tetragonal CsTl2NbSe4 (I-42m) / r²SCAN+rVV10 / volume 33 Å³ per atom
RbNbF6 (R-3) / r²SCAN0 / formation energy -3.5 eV per atom
ScCoSi (Pnma) / r2SCAN / largest atomic moment 0.59 μB / magnetisation 0.00 T / size of the spin polarisation at Fermi level 0.0 % / lead of parallel spins over the best other order -6 meV per magnetic atom
NbCrB4 (P6/mmm) / r2SCAN / volume 9 Å³ per atom
orthorhombic PtGeSe (Pca21) / HSE06 / computed band gap 0.9 eV
Fe5O7F (Cm) / r²SCAN+U / density 4.67 g/cm³ / energy above competing phases 91 meV/atom
monoclinic Al3CrO6 (C2/m), double counting: following, kelvin: 600 / PBEsol+DMFT at 600 K / magnetic ions' share of the states at the poorer edge of the gap by DMFT, taken as 0 if there is no gap or a wide band sets it 80 % / mean lasting moment of the Cr atoms by DMFT 3.0 μB
hexagonal BaPO3 (P63mc) / PBE / net magnetic moment 0.0 μB per atom